Compound, Case, Theory, Remark, Result
the gas-phase protolysis SiHCl3 + N2H4 → SiHCl2NHNH2 + HCl, -, ωB97M-V//ωB97X-D3(BJ), this method missed its lab check on activation energies, ΔH‡(298 K) relative to separated reactants on the singlet surface 36.2 kJ mol⁻¹
the gas-phase reaction Al(iPr-amd)Cl2 → AlHCl2 + CH3CH(CH3)NC(CH3)NC(CH3)CH3, "iPr-amd: N,N'-diisopropylacetamidinate", r²SCAN+rVV10//PBE0-D3(BJ), "the same calculation in ωB97M-V missed its lab check on main-group barriers; the saddle lies below the separated products; a bond opens before this saddle, over an unknown barrier", "one-step enthalpy of activation, 298 K 170.6 kJ mol⁻¹"
gas-phase reaction MoOF4 + SiH(NH2)3 → MoH(OSi(NH2)3)F4, second reactant: a molecular model of a hydride on nitride; surface modeled: silicon nitride, PBE0-D3(BJ)//ωB97X-D3(BJ), "not checked against measurements; another of the model's groups binds in the highest saddle, which may lie too low", ΔH‡(298 K) relative to separated reactants on the singlet surface 52.1 kJ mol⁻¹
the gas-phase reaction Ga(tBu)3 → GaH(tBu)2 + Me2C=CH2, -, ωB97M(2)//PBE0-D3(BJ), the same calculation in ωB97M-V missed its lab check, Δ‡H at 298 K (one step) 146.2 kJ mol⁻¹
the gas-phase reaction P(OiPr)3 → PH(OiPr)2 + Me2CO, -, PBE0-D3(BJ), not checked against measurements, "Δ‡H at 298 K (one step) 240.1 kJ mol⁻¹; Δ‡S (one step, 298 K, 1 bar) -9 J/(mol K)"
gas-phase reaction Ru(C2H5)Cp(CO) + Si(OH)2(OSiH3)2 → RuH(OSi(OH)(OSiH3)2)(C2H5)Cp(CO), second reactant: a molecular model of a geminal silanol; surface modeled: silica, PW6B95-D3(BJ)//ωB97X-D3(BJ), not checked against measurements, ΔH‡(298 K) relative to separated reactants on the singlet surface 67.6 kJ mol⁻¹
gas-phase reaction MoO2Br2 + Si(OH)(OSiH3)3 → MoO(OSi(OSiH3)3)(OH)Br2, second reactant: a molecular model of a lone silanol; surface modeled: silica, PW6B95-D3(BJ)//ωB97X-D3(BJ), not checked against measurements, ΔH‡(298 K) relative to separated reactants on the singlet surface 46.8 kJ mol⁻¹
the gas-phase reaction AlH2(iPr-amd) → AlH2(CH3) + CH3CH(CH3)NCNCH(CH3)CH3, "iPr-amd: N,N'-diisopropylacetamidinate", ωB97M-V//PBE0-D3(BJ), "this method missed its lab check on main-group barriers; the saddle lies below the separated products; a bond opens before this saddle, over an unknown barrier", "one-step enthalpy of activation, 298 K 252.0 kJ mol⁻¹"
gas-phase reaction Al(CH3CH(CH3)O)(CH3)2 + SiH(OSiH3)3 → Al(Si(OSiH3)3)(CH3CH(CH3)O)(CH3) + CH4, second reactant: a molecular model of a hydride; surface modeled: silica, ωB97M-V//ωB97X-D3(BJ), "not checked against measurements; another of the model's groups binds in the highest saddle, which may lie too low", ΔH‡(298 K) relative to separated reactants on the singlet surface 135.5 kJ mol⁻¹
the gas-phase reaction Zr(OMe)3(OiPr) → ZrH(OMe)3 + Me2CO, -, ωB97M-V, not checked against measurements; the saddle lies below the separated products, "Δ‡H at 298 K (one step) 178.3 kJ mol⁻¹; single-step Gibbs free energy barrier at 298 K and 1 bar 184 kJ mol⁻¹; single-step Gibbs free energy barrier at 500 K and 1 bar 185 kJ mol⁻¹; single-step Gibbs free energy barrier at 700 K and 1 bar 186 kJ mol⁻¹; Δ‡S (one step, 298 K, 1 bar) -19 J/(mol K)"
gas-phase abstraction Ru(dmbd)(CO)3 + NH2 → Ru(CH3C(CH2)C(CH2)CH2)(CO)3 + NH3, "dmbd: 2,3-dimethylbutadiene", PW6B95-D3(BJ)//ωB97X-D3(BJ), the same calculation in ωB97M-V missed its lab check on activation energies, activation enthalpy at 298 K relative to the separated reactants on the doublet surface 16.7 kJ mol⁻¹
reaction of SiH2I2 with HI to form SiHI3 and H2 in the gas phase, -, ωB97M-V//ωB97X-D3(BJ), this method missed its lab check on activation energies, ΔH‡(298 K) relative to separated reactants on the singlet surface 163.0 kJ mol⁻¹
the gas-phase reaction GeMe3(OEt) → GeMe3(OH) + C2H4, -, ωB97M(2)//PBE0-D3(BJ), not checked against measurements, Δ‡H at 298 K (one step) 264.7 kJ mol⁻¹
gas-phase reaction Ti(C5Me5)(OMe)3 + H2 → TiH(OMe)3 + C5Me5H, -, PBE0-D3(BJ), not checked against measurements, "one-step barrier height in enthalpy at 298 K with respect to the free reactants 211.0 kJ mol⁻¹; activation entropy ΔS‡ at 298 K and 1 bar, elementary step, referenced to the isolated reactants -134 J/(mol K)"
gas-phase reaction of IrF6 with CH3CH(CH3)OH to form Ir(CH3CH(CH3)O)F5 by proton transfer and HF elimination, -, r²SCAN-D4//ωB97X-D3(BJ), the same calculation in ωB97M-V missed its lab check on activation energies; strong spin-orbit coupling is left out, "Δ‡H at 298 K (quartet path, vs. separated reactants) 125.6 kJ mol⁻¹"
the gas-phase oxidative addition Rh(Me-amd)(CO)2 + HCl → RhH(Me-amd)Cl(CO)2, "Me-amd: N,N'-dimethylacetamidinate", PW6B95-D3(BJ)//ωB97X-D3(BJ), the same calculation in ωB97M-V missed its lab check on activation energies, ΔH‡(298 K) relative to separated reactants on the singlet surface 69.7 kJ mol⁻¹